Computed values

| Compound | Space group | Case | Theory | Remark | Result |
|---|---|---|---|---|---|
| β-RuP4 | P-1 | - | rev-vdW-DF2 | - | ω_max (no LO–TO splitting) 511 cm^-1; zero-point energy 0.059 eV atom⁻¹; S_vib at 298 K per mole of formula units 95.4 J/(mol K) |
| SiCl₄* dissociation to SiCl₃* + Cl* at the (110) surface of molybdenum | - | - | r²SCAN+rVV10//rev-vdW-DF2 | not checked against measurements | energy of reaction with all species adsorbed separately -2.91 eV |
| Ga₂O₃ | No. 12 | β-Ga₂O₃ prototype, setting b < c < a, β = 104°, tensile axis ∥ [100], other σ_ij = 0 | r2SCAN | this method missed its lab check | ideal strength in tension (first peak of the true stress vs. strain curve) 12.1 GPa; σ_ideal/E 0.073 |
| alpha-cristobalite SiO₂ (101) surface, single silanol coverage 4.9 /nm² | - | reaction O-Hf(OMe)3* + H2O → O-Hf(OH)(OMe)2* + MeOH (co-reactant's ligand exchange; following O-H* + Hf(OMe)4 → O-Hf(OMe)3* + MeOH; the grafted Hf is bonded to one O and one OH of the surface), surface supercell of 1.63 nm² | rev-vdW-DF2//r²SCAN+rVV10 | r2SCAN+rVV10 missed its lab check on barriers | activation energy with respect to the adsorbed reactant 0.32 eV; E_TS − E(separated reactants) -0.50 eV; reverse barrier from the adsorbed products 0.19 eV; maximum uphill energy along the full pathway through desorption, from any state to any later one 0.85 eV |
| gas-phase reaction CH3CH2OH + Si(CH3)(OSiH3)3 → CH4 + Si(OSiH3)3(OCH2CH3) | - | second reactant: a molecular model of a methyl; surface modeled: a low-k organosilicate | transition-state theory with Eckart tunneling on ωB97M-V//ωB97X-D3(BJ) | not checked against measurements | log10 of the per-collision reaction probability at 100 °C in the high-pressure limit -29.1; log10 of the per-collision reaction probability at 200 °C in the high-pressure limit -24.5; log10 of the per-collision reaction probability at 300 °C in the high-pressure limit -21.4; log10 of the per-collision reaction probability at 400 °C in the high-pressure limit -19.2 |
| gas-phase dissociative ionization e⁻ + VEtCl3 → VEtCl2⁺ + Cl + 2 e⁻ | - | - | PBE0-D3(BJ)//ωB97X-D3(BJ) | not checked against measurements | minimum energy thermochemically required for the reaction at 0 K 11.48 eV |
| transfer of one I atom from adsorbed cyclo[CH(SiI₃)CHCHCHCH] to the surface, giving cyclo[CH(SiI₂)CHCHCHCH]*, on the silicon-terminated (111) facet of CoSi₂ | - | - | r²SCAN+rVV10//rev-vdW-DF2 | not checked against measurements | energy of reaction with all species adsorbed separately -1.48 eV |
| hydrogenated amorphous silicon carbonitride (SiCN:H) with 21% H (modelled as Si46N32C26H28) | - | one triplet O2 molecule, at one cell's lowest site, centred 2.15 Å from the nearest atom of the undisturbed glass, closest contact O to H 2.10 Å | PBE0-D3(BJ) on r²SCAN+rVV10 geometries | not checked against measurements; the glass is a bond-switching model; the search can miss sites where the gas takes an electron or reacts; for the intact gas, which may also react with the glass | solution energy (relative to the free gas, negative if bound) 0.14 eV |